* InZn$_{2}$Sn [Fm$\bar{3}$m]: WC enthalpy of formation 0.1 eV per atom
* NiZn$_{2}$Al$_{6}$ [P$\bar{6}$2m]: r2SCAN average volume per atom 15 Å3/atom